{"formula": "Ir", "sg": "Fm3̄m, No. 225", "case": "under equibiaxial tensile strain in the (100) plane, relaxed along the normal", "xc": "DFT (PBEsol)", "remark": "past the first instability in r2SCAN", "in-plane Cauchy stress (σ_1 + σ_2)/2 under 8% biaxial strain [GPa]": 35.8, "in-plane Cauchy stress (σ_1 + σ_2)/2 under 10% biaxial strain [GPa]": 39.2, "in-plane Cauchy stress (σ_1 + σ_2)/2 under 11.1% biaxial strain [GPa]": 39.8, "in-plane Cauchy stress (σ_1 + σ_2)/2 under 12% biaxial strain [GPa]": 39.5, "in-plane Cauchy stress (σ_1 + σ_2)/2 under 12.5% biaxial strain [GPa]": 38.4, "in-plane Cauchy stress (σ_1 + σ_2)/2 under 13% biaxial strain [GPa]": 36.9}
{"formula": "amorphous InGaZnO4 (cooled at 270 K/ps)", "case": "O atom (bonded to 3 Ga and 1 Zn; to 2 Ga and 1 Zn without the defect; 2.48 Å from the defect) at interstitial H (charge -1; as H on metal; nearest metals Ga at 1.7 Å, In at 2.0 Å, In at 2.7 Å, Ga at 3.1 Å and Ga at 3.1 Å)", "xc": "LAK on r2SCAN geometries", "remark": "such values missed their lab check; a learned potential made the glass; usually not the lowest form at this charge; the sign means little, as η is near 1", "C_Q(¹⁷O) [MHz]": 3.44}